hybrid DFT (HSE06) run on Rb2ScAgBr6 [Fm-3m], ε_biax = +4.5% in the (111) plane finished: theoretical Eg = 4.0 eV
SCAN run on MgHfO3 [P4mm] finished: formation energy = -3.2 eV per atom